Simulation summary

Q: What does r2SCAN+rVV10 give for A15 Nb3Au(110)/monoclinic SrAl4O7(001)?
A: The shortest interatomic distance across the interface is 2.07 Å and the interface dipole (ID) is 0.391 eV.

Q: What does r2SCAN+rVV10 give for cubic BeSe(110)/cubic Ge(100), fit 3?
A: The shortest interatomic distance across the interface is 2.27 Å and the interface dipole (ID) is 0.00157 eV.

Q: What does r2SCAN+rVV10 give for P63/mmc Mg(0001) on P42/m La2Pd2O5(110)?
A: The shortest interatomic distance across the interface is 1.90 Å and the interface dipole (ID) is 0.929 eV.

Q: What does r2SCAN+rVV10 give for cubic MgAg(100)/orthorhombic Bi2TeO6(010)?
A: The shortest interatomic distance across the interface is 1.95 Å and the interface dipole (ID) is -2.00 eV.

Q: What does r2SCAN+rVV10 give for fcc Pd(100)/trigonal Mg3Nb6O11(01-12)?
A: The shortest interatomic distance across the interface is 2.12 Å and the interface dipole (ID) is 1.81 eV.

Task: estimate the r2SCAN+rVV10 result for tetragonal HfH2(101)/chalcopyrite AgInTe2(001).
Answer: shortest interatomic distance across the interface 2.54 Å and interface dipole (ID) -1.91 eV

Q: What does r2SCAN+rVV10 give for tetragonal Cu2CdGeSe4(103)/cubic C(100), fit 2?
A: The shortest interatomic distance across the interface is 1.96 Å.

Task: estimate the r2SCAN+rVV10 result for Pnma Co2Si(001) on I4/mmm Cs2HgO2(110).
Answer: shortest interatomic distance across the interface 1.65 Å and interface dipole (ID) 3.10 eV